Simulation summary

Task: estimate the LAK on r²SCAN geometries result for an O atom (bonded to 3 Ga at 1.86 to 2.18 Å) in amorphous InGaO_x (In/Ga = 1/5) (no defects, quench #3) (remark: such values missed their lab check; a learned potential made the glass).
Answer: electric quadrupole coupling constant C_Q of the O-17 nucleus 5.44 MHz

Task: estimate the LAK on r²SCAN geometries result for an O atom (bonded to 3 Ga and 1 Zn; 3.99 Å from the defect) at an O vacancy holding one H (charge +1; as H on metal; the missing O was bonded to 3 Ga; nearest metals Ga at 1.7 Å, Ga at 2.7 Å, Ga at 2.8 Å, Ga at 3.1 Å and Ga at 3.4 Å) in amorphous GaZnO_x (Ga/Zn = 5/1) (remark: such values missed their lab check; a learned potential made the glass).
Answer: electric quadrupole coupling constant C_Q of the O-17 nucleus -2.56 MHz